Computed values

RPBE//r2SCAN+rVV10 gives the reaction GeH3SiH3(g) + H* → SiH3* + GeH4(g) (exchange with a surface group; the molecule's Si atom gives one of its own H atoms to the leaving group, and takes the surface's) at a surface Si atom on Si(001)-(2×1):H (cell area 2.36 nm²) (remark: not checked against measurements; a lower path may exist) an E_act (adsorbed reactants → TS) of 1.61 eV, a transition state energy ETS referenced to the non-interacting reactants of 1.97 eV, a reverse energy barrier from the product state before desorption of 1.77 eV and an overall kinetic barrier (largest E_later − E_earlier over all pairs of states, counting desorption) of 1.97 eV.
LAK on r2SCAN geometries gives a Ga atom (neighbours O at 1.84, 1.85 and 1.86 Å; H at 1.62 Å; nearest metal Zn at 3.00 Å; 1.62 Å from the defect) at an O vacancy holding two H (charge +2; as one H on metal and a hydroxyl; the missing O was bonded to 2 Ga and 1 Zn; nearest metals Ga at 1.7 Å, Zn at 2.1 Å, Ga at 2.9 Å, Ga at 3.1 Å and Zn at 3.3 Å) in amorphous In-Ga-Zn oxide (In:Ga:Zn = 1:2:1) (remark: such values missed their lab check; a learned potential made the glass; includes a lasting rearrangement of the glass) a ⁷¹Ga NMR quadrupolar coupling parameter C_Q of 11.9 MHz and an asymmetry ηQ of the quadrupole coupling tensor of 0.86.
r2SCAN predicts that Mg transport along the coincidence interface of Cu(111) with TaN(0001) of WC type, Ta-terminated (4:3 coincidence cell, rotation angle 30°, TaN strained by -0.6% and -0.6%) (remark: this method missed its lab check; an idealized interface) has a ΔE_seg (reference: most stable solute site in bulk Cu, negative = segregation favored) of -0.03 eV.
ωB97M-V/C-PCM//B3LYP-D4 gives Sn-O bond breaking by HF(aq) in SnO2 modeled as a SnF3-OSn(OH)3 cluster (with 3 extra explicit water molecules and 1 M etchant, route where the new group first attaches to the metal) (remark: this method missed its lab check; the metal has fewer neighbors than in many solids, so may react far more easily than its film; the metal may hold too few waters; ωB97M-V's barriers on metals are below measured ones; forms with a further bridge, which can be much lower, were left out) an activation free energy at 25 °C (largest rise from the reactants or any earlier minimum) of 74.1 kJ/mol and a lg(k/s⁻¹) per bond from Eyring theory at 25 °C and c(etchant) = 1 mol/L of -0.2.
LDA gives Ca-Sn co-doped wurtzite GaN with 16.7% Ca and 16.7% Sn on the cation sites (zero stress, single Ga32Ca8Sn8N48 SQS, homogeneous polarization switching via the nonpolar h-BN-like phase) (remark: not checked against measurements) an energy barrier for polarization reversal of 301.0 meV per formula unit, an energy of the switched state relative to the initial state, with the dopant sites unchanged of -2.3 meV per formula unit and a spontaneous polarization Ps (half the switched charge along c) of 121.9 μC/cm².
r2SCAN gives a Ga atom (bonded to 5 O at 1.90 to 2.18 Å) (the higher in coupling of 2 such) in amorphous InGaO_x (In/Ga = 1/2) (quenched structure 4, no defects) (remark: such values missed their lab check; a learned potential made the glass) a ⁷¹Ga NMR quadrupolar coupling parameter C_Q of -10.9 MHz and an asymmetry ηQ of the quadrupole coupling tensor of 0.55.
LAK on r2SCAN geometries predicts that Si-substituted α-Ga2O3 (R-3c) ([Si] = 1.3×10²¹ cm⁻³, 3.12% of Ga sites) (without spin-orbit coupling, periodic arrangement of neutral dopant atoms, undoped bulk r2SCAN cell dimensions) (remark: not checked against measurements) has an electron Fermi energy (EF − Ec) with the donors replaced by host atoms and their electrons compensated by jellium of 1.261 eV.
r2SCAN predicts that GaSb (F-43m) with Cd on 1.56% of the Ga sites (2.7×10²⁰ cm⁻³) (periodic array of neutral dopants, at the undoped r2SCAN+rVV10 lattice, no spin-orbit coupling) (remark: not checked against measurements) has a distance of EF below the VB edge (undoped host, equal number of holes, jellium countercharge) of 0.163 eV.
TASK gives oxygen interstitial close to the amorphous La2O3/amorphous SiO2 interface (3.3 Å deep in the a-La2O3 layer measured from interface 1, with bonds to 3 La and 1 O when charged 0, and to 4 La when charged -2) (remark: one site in one model; a metastable level in HSE06; the defect moves or rebonds away from this site; the same calculation in HSE06 missed its lab check) a thermodynamic transition level ε(0/-1) relative to the valence band maximum of amorphous La2O3 of 1.30 eV.
ωB97M-V/C-PCM//B3LYP-D4 gives Si-O bond breaking by HF(aq) in SiGe modeled as a SiH2(GeH3)-OH cluster (explicit solvation by 3 further H2O, 1 mol dm⁻³ etchant, by an associative mechanism) (remark: this method missed its lab check; no saddle was found, so a constrained structure stands in for it) a G(TS3, Si-O breaking) − ΣG(isolated reactants) at 25 °C of 23.7 kJ/mol.
PBEsol gives vacancy-compensated Ba-doped Hf0.5Zr0.5O2 in the antipolar Pbca structure, 6.25% Ba on cation sites, 3.12% V_O on O sites (film constrained in plane to the (111) net of the polar phase, biaxially strained by +2%, own lowest-energy orientation, alloy modeled by one Hf15Zr15Ba2O62 SQS) (remark: not checked against measurements) a min(apc, bpc, cpc) of 5.052 angstrom, a median of the three pseudocubic lattice parameters of 5.164 angstrom and a max(apc, bpc, cpc) of 5.324 angstrom.
r2SCAN + Landauer transport gives Zn at the Σ3(111)[1-10] coherent twin boundary in fcc Ir (solute in place of Ir, solute density per area 5.21 nm⁻²) (remark: this method missed its lab check on pure metals' clean boundaries; may not be converged) an additional specific resistance due to the solute of 0.503 fΩ m², a specific resistance of 0.601 fΩ m², a ⟨R⟩, average electron reflection probability of 53.3 % and a Landauer conductance per unit area of 0.8863 ×10¹⁵ S/m².
optB88-vdW//rev-vdW-DF2 predicts that the reaction IrF* → Ir* + F* on Si-terminated IrSi(011) (axes b < a < c) precovered with 5.1 F per nm² (supercell area of 1.57 nm²) (remark: the same calculation in rev-vdW-DF2 missed its lab check on clean surfaces' barriers; the surface itself rearranges; the layer rearranges into a higher form than its reference, and a lower one may exist; an adsorbed state may be short-lived) has an activation barrier for the back reaction starting from separately adsorbed products of 0.47 eV.
harmonic transition-state theory on r2SCAN+rVV10//rev-vdW-DF2 predicts that the step SiHCH3* → CH3* + SiH* on the tetragonal polymorph of MoSi2, (110) facet, Mo/Si-terminated (remark: the same calculation in rev-vdW-DF2 missed its lab check on barriers) has a log10(kf/s⁻¹) at 200 °C of 1.0, a log10(kf/s⁻¹) at 300 °C of 3.0, a log10(kf/s⁻¹) at 400 °C of 4.4 and a log10 kb (s⁻¹ per site, unit coverages) at 300 °C of 8.9.
r2SCAN+rVV10 predicts that the reaction 1/2 O2(g) → O(surface) on diamond(111), with one H on each top C atom, after adsorbing 18.3 O per nm² (0.88 nm² supercell) (remark: this method missed its lab check on metals) has an average reaction energy from zero to this coverage of -1.51 eV and a ΔEr averaged over the coverage interval starting at 9.1 nm⁻² and ending at this coverage of -1.17 eV.
ωB97M(2) with measured sublimation enthalpies and rev-vdW-DF2's formation energy of the solid predicts that the reaction Cu(hfac)2(g) + [Al(N(CH3)2)3]2(g) + 13/2 H2(g) → CuAl(s) + Al(N(CH3)2)2(hfac)(g) + 4 CH3NCH2(g) + CH3CCH(g) + C2H4(g) + 2 H2O(g) + 6 HF(g) (hfac: hexafluoroacetylacetonate) (remark: the same calculation in ωB97M-V missed its lab check) has a heat of reaction at 298 K (ΔH) of 1.77 eV.
PBEsol gives diffusion of the pair of substitutional Si and a vacancy on Ta sites along the (10-12) twin boundary in WC-type TaN (remark: not checked against measurements; not relaxed in its magnetic state) a defect formation energy at the boundary minus that of the same defect in bulk TaN of -0.84 eV.
HSE06 on r2SCAN geometries gives a Zn atom (bonded to 4 O; 3.29 Å from the defect) at an O vacancy (charge +2; the missing O was bonded to 4 Zn; nearest metals Zn at 1.7 Å, Zn at 2.4 Å, Zn at 2.7 Å, Zn at 2.9 Å and In at 3.1 Å) in amorphous InZnO_x (In/Zn = 1/5) (remark: such values missed their lab check; a learned potential made the glass; includes a lasting rearrangement of the glass) a zinc-67 quadrupolar coupling C_Q of 20.9 MHz.
ωB97M-V//r2SCAN+rVV10 gives the etch step *GaF2 + HF(g) → *GaF2-F + H (on 1 N) (HF splitting its H-F bond) on (0001) surface of GaN with an F : top-Ga ratio of 3 : 4 (1.05 nm² supercell) (remark: not checked against measurements; other bonds change too; the polar slab has an unscreened field; the product isn't quite the equation's) a ΔE from the separated reactants to the product of -0.31 eV.
PBEsol gives polar orthorhombic (Pca21) ZrO2 with Tb on 6.25% of the cation sites and compensating vacancies on 1.56% of the O sites (zero stress, single Zr30Tb2O63 SQS, lowest-energy unconstrained switching path found, 32 f.u. reversed) (remark: not checked against measurements) an energy barrier for polarization reversal of 17.0 meV per formula unit.
r2SCAN with a full core hole gives the O atom (of those within 4 Å) whose 1s level changes most at an O vacancy (charge 0) in amorphous mixed oxide of indium, gallium and zinc in the atomic proportions 1:4:1 (remark: such values missed their lab check; a learned potential made the glass; some sites may ionize in a larger cell; some sites include a lasting rearrangement of the glass) an O K-edge XAS onset energy averaged over the 3 sites coordinated by 1 In, 1 Ga and 1 Zn (at a cross section of 0.25 Mb, broadened by 1 eV, aligned to the experimental ZnO peak) of 531.82 eV, a 32-site mean of the normalised first moment M1/M0 of the O K-edge XAS (528–548 eV integration window, 1 eV broadening, calibrated against the measured ZnO peak) of 538.70 eV, a normalized first moment of the O K-edge XAS over 528–548 eV (1 eV broadening, energy axis aligned to the experimental ZnO peak, lowest of 32 sites) of 538.32 eV, a max E_centroid across 32 sites for O K-edge XAS (528–548 eV, 1 eV broadening, calibrated on the measured ZnO peak) of 539.63 eV, a 1σ spread of the O K-edge absorption centroid over 32 sites of 0.28 eV and a centroid of the O K-edge X-ray absorption spectrum between 528 and 548 eV, broadened by 1 eV, aligned to the experimental peak of ZnO and averaged over the 8 sites where O is coordinated by 3 Ga of 538.80 eV.
r2SCAN gives a Ga atom (neighbours O at 1.86, 1.87, 1.90 and 1.99 Å; nearest metal Zn at 3.14 Å) in amorphous In-Ga-Zn oxide (In:Ga:Zn = 3:1:1) (defect-free, quenched sample 8) (remark: not checked against measurements; a learned potential made the glass) an initial-state Ga 1s core-level shift (CLS) from the mean Ga binding energy in the defect-free film of 0.02 eV.
PBEsol gives the band of the bend of CH bonded to two C and O (mixed with the umbrella of CH3 bonded to C; 3 modes per cell) at the reacting site after the step O-SiMe3* + [AlMe2(OiPr)]2 → O-Al2Me3(OiPr)2* + SiMe4 (earlier: SiMe3(NMe2) binds at O-H and loses NMe2 as HNMe2) on (101) surface of α-cristobalite SiO2 with 4.9 Q³ silanols/nm² (1.6 nm² surface cell) (remark: not checked against measurements; the product may have lower forms; rough, from few k-points) an in-plane infrared intensity Ix + Iy per cell of 6.7 km/mol.
r2SCAN gives cubic BN (F-43m) with Si on 1.56% of the N sites (1.3×10²¹ cm⁻³) (periodic array of neutral dopants, at the undoped r2SCAN lattice, site symmetry 3m, no spin-orbit coupling) (remark: not checked against measurements; another form is close in energy, and other methods may prefer it; one dopant per cell can't show mixed charge states) a no. of free carriers per dopant (host conduction or valence band) of 0.00.
PBEsol + Kubo-Greenwood gives randomly placed Si vacancies in VSi2 [P6222] (3.2 per 100 lattice sites, or 5% of the Si sites, begun with parallel moments, atoms at rest, averaged over directions) (remark: the host has few or slow carriers, so it may be off severalfold) a spin-up residual resistivity (spin parallel to the initial moments) of 250 uOhm cm and a ρ0↓ (↓ = spin antiparallel to the starting moments) of 250 uOhm cm.
r2SCAN on r2SCAN+rVV10 geometries gives a surface O atom (bonded to Ga, and to Mo of the adsorbate; 0.2 Å above the adsorbate-free surface's top heavy atom) beside intact adsorbed MoO2Cl2 on pristine (010) facet of β-phase Ga2O3 (adsorbate coverage of 0.73 per nm²) (remark: the surface is metastable, as it has a lower form; at best metastable, as a reacted form is lower) an atoms-in-molecules (AIM) charge on O in the ground state of -1.16 e and an atoms-in-molecules (AIM) charge on O with the core vacancy present and its charge counted of -0.74 e.
r2SCAN predicts that VAl3 [I4/mmm] (D022 structure, in shear on (010) along [100], other stresses relaxed) has a relative change in shear-plane spacing at 21% shear strain of 6.0 %, a relative change in shear-plane spacing at 24.5% shear strain of 8.3 %, a relative change in shear-plane spacing at 28% shear strain of 10.8 % and a relative change in shear-plane spacing at 31.5% shear strain of 14.0 %.
r2SCAN gives the recoil ejection of HfBr2 from the surface of reconstructed clean monoclinic HfO2(001) after O → 2 Br replacement at a density of 2.8 per nm² (HfBr2 kicked as a unit along the outward surface normal, shared ligands included, bound by 3 Hf-O and 2 Br-Hf bonds, Hf 2.47 Å below the topmost atom, 1.06 nm² supercell, T = 0 K) a mean Hf–O anchoring bond length, pre-kick of 1.99 angstrom, a mean Br–Hf anchoring bond length, pre-kick of 3.00 angstrom, a mean Hf-Br bond length within the group before the kick of 2.62 angstrom, an initial net Bader charge of the group of 1.18 e, a net Bader charge of the kicked hafnium atom prior to recoil of 2.44 e and an avg. Bader charge (bonded Hf neighbors, pre-kick) of 2.55 e.
r2SCAN gives Si-doped GaP (F-43m, 7.7×10²⁰ cm⁻³, 3.12% of Ga sites substituted) (regularly spaced neutral dopants, constrained to the pristine r2SCAN cell) (remark: not checked against measurements; rough, as the carriers share unlike valleys) a direction-averaged linear strain of the lattice at zero stress of -0.128 %, a solute lattice expansion coefficient (linear strain per solute number density) of -1.66 Å³ and a calculated band gap change due to dopant-induced lattice strain alone of -0.006 eV.
PBEsol ΔSCF on HSE06 geometries gives a Si atom (bonded to 1 H at 1.48 Å and 3 Si at 2.31 to 2.33 Å; bonded to the added H; 2.1 Å into the Si from the interface) at a Si vacancy with added 3 H (charge 0; spin moment 1 μB; 3.3 Å into the Si from the interface) in a stack of SiO2 on Si(001) (model 3) (remark: atoms' shifts narrowly missed their lab check; one small model of the interface; the frozen core made Si's shifts 12% too large in test molecules) a Si 2p core-level shift in the initial-state approximation, relative to the average for atoms inside the silicon in the absence of the defect of -0.52 eV and a total minus initial-state Si 2p binding energy shift, both relative to the interior average of the defect-free Si of 0.31 eV.
LC-ωPBE-D3(BJ)/SMD//B3LYP-D4 gives NH3-assisted hydrolysis of the Si–N bond in the silicon oxynitride cluster model Si(OSiH3)(NH2)2-NHSiH3 in aqueous solution (explicit solvation by 3 further H2O, 1 mol dm⁻³ etchant, by an associative mechanism) (remark: this method missed its lab check) a ΔG(INT4) vs. separated reactants (adduct, 25 °C) of 36.8 kJ/mol, a ΔG of the fifth intermediate (adduct) vs. separated reactants at 25 °C of 13.6 kJ/mol, a TS6 Gibbs energy vs. free reactants (Si-N bond rupture, 25 °C) of 23.8 kJ/mol and a Gibbs free energy of the product complex relative to the separated reactants at 25 °C of -35.1 kJ/mol.
r2SCAN predicts that an interstitial Bi impurity in hydrogenated silicon nitride dielectric (amorphous SiN:H, [H] = 20 at.%) (q = +1, average of the lowest-energy sites of the cells) (remark: this method missed its lab check; the glass is a bond-switching model; the guest binds to a flaw of the glass in some cells) has a minimum interatomic distance to Bi of 2.12 angstrom.